DFT results

Formula & Symmetry & Case & Functional & Result \\
\hline
ZrNi2 & Fd-3m & - & PBEsol+DMFT & highest long-lived on-site d-electron moment in the paramagnetic (PM) phase 0.062 μB; max. instantaneous d moment 1.050 μB; quasiparticle mass enhancement 1.202 \\
hexagonal close-packed Ti & - & - & PBEsol+DMFT & highest long-lived on-site d-electron moment in the paramagnetic (PM) phase 0.145 μB; max. instantaneous d moment 1.680 μB; quasiparticle mass enhancement 1.214 \\
3R-MoS2 & R3m & +3.6% shear strain between [1-100] and [0001] & PBEsol+DMFT & highest long-lived on-site d-electron moment in the paramagnetic (PM) phase 0.049 μB; max. instantaneous d moment 1.720 μB \\
Y$_{2}$Rh & Fm$\bar{3}$m & - & PBEsol+DMFT & highest long-lived on-site d-electron moment in the paramagnetic (PM) phase 0.000 μB; max. instantaneous d moment 1.178 μB; quasiparticle mass enhancement 1.006 \\
NaFeO$_{6}$Br & P312 & with the lattice vectors of NaFeO$_{6}$I & PBEsol+DMFT & highest long-lived on-site d-electron moment in the paramagnetic (PM) phase 2.007 μB; max. instantaneous d moment 2.341 μB \\
YRhTe & F$\bar{4}$3m & - & PBEsol+DMFT & highest long-lived on-site d-electron moment in the paramagnetic (PM) phase 0.000 μB; max. instantaneous d moment 1.094 μB \\
SrNi2Ge & P63/mmc & - & PBEsol+DMFT & highest long-lived on-site d-electron moment in the paramagnetic (PM) phase 0.059 μB; max. instantaneous d moment 0.943 μB; quasiparticle mass enhancement 1.258 \\
RhIrCu$_{4}$ & P4/mmm & - & PBEsol+DMFT & highest long-lived on-site d-electron moment in the paramagnetic (PM) phase 0.193 μB; max. instantaneous d moment 1.197 μB; quasiparticle mass enhancement 1.106 \\